Crystal & Symmetry & Case & Method & Remark & Formation energy E$_f$ [eV] \\
\hline
La$_6$Al$_2$O & Fm$\bar{3}$m, #225 & neutral vacancy on the lanthanum sublattice, 36-atom supercell, referenced to the pure elements & r2SCAN meta-GGA & doubtful & 1.1 \\
CaMg$_2$Au$_2$ & P4/mmm, #123 & neutral gold-on-calcium antisite defect, 30-atom supercell, referenced to the pure elements & AM05 & doubtful: it includes the strain energy of another functional's geometry & 2.8 \\
CaPtAl & Pbcm, #57 & neutral platinum-on-calcium antisite defect, 24-atom supercell, referenced to the pure elements & DFT-LDA & doubtful: it includes the strain energy of another functional's geometry & 1.5 \\
Rh$_5$PdSe$_8$ & I$\bar{4}$m2, #119 & neutral selenium-on-rhodium antisite defect (6-fold site), 28-atom supercell, referenced to the pure elements & OFR2 & doubtful: it includes the strain energy of another functional's geometry & 1.7 \\
Y$_3$NbFe$_8$ & Cm, #8 & neutral vacancy on the yttrium sublattice (next to 12 Fe, 3 Nb and 1 Y), 36-atom supercell, referenced to the pure elements & r²SCAN+rVV10 & doubtful: it includes the strain energy of another functional's geometry & 3.5 \\
TiMo3Ga2C2 & P3m1 & neutral Ga-on-Mo antisite (site 3 of 3), 32-atom cell, from the pure elements & r²SCAN+SOC & doubtful: it includes the strain energy of another functional's geometry & 2.4 \\
Al$_6$PAs$_3$Sb$_2$ & Pm, #6 & neutral vacancy on the antimony sublattice (site 1 of 2), 24-atom supercell, referenced to the pure elements & DFT (PBEsol) & - & 3.1 \\
Ni$_6$AuCu$_2$Sn$_3$ & I4/mmm, #139 & neutral vacancy on the nickel sublattice (8-fold site), 24-atom supercell, referenced to the pure elements & r²SCAN+rVV10 & - & 0.2 \\
Pt$_5$AlSn & P4/mmm, #123 & neutral aluminum-on-tin antisite defect, 28-atom supercell, referenced to the pure elements & SevenNet-l3i5 (machine-learned potential) & - & -1.2 \\
Zr$_5$C$_4$N & Immm, #71 & neutral vacancy on the zirconium sublattice (site 3 of 3), 30-atom supercell, referenced to the pure elements & OFR2 & doubtful: it includes the strain energy of another functional's geometry & 7.6 \\
MgZnIn$_4$O$_8$ & R3m, #160 & neutral vacancy on the oxygen sublattice (next to 3 In and 1 Zn), 28-atom supercell, referenced to the pure elements & r²SCAN+D3(BJ)-ATM & - & 4.6 \\
Ca3AsP2 & P-62m & neutral As interstitial, 36-atom cell, from the pure elements & DFT-LDA & doubtful: it includes the strain energy of another functional's geometry & 0.6 \\